amorphous indium gallium oxide with an atomic In:Ga ratio of 1:1, 108 O atoms, defect-free, melt-quenched sample 4 by r2SCAN (remark: such values missed their lab check; a learned potential made the glass) → mean abs(C_Q) of O-17 over all sites 4.43 MHz, average absolute ¹⁷O NQCC (C_Q) across the 75 sites bonded to 3 metal cations 5.12 MHz, average absolute ¹⁷O NQCC (C_Q) across the 31 sites bonded to 4 metal cations 2.67 MHz
Si(100)-(2×1), with one Cl on each dimer atom, reaction Ge2H6 → GeH2(GeH3)* + H* (opening one of the surface's Si-Si bonds), 1.18 nm² cell by r²SCAN+rVV10 (remark: not checked against measurements) → energy of the adsorbed products relative to the separated reactants 0.52 eV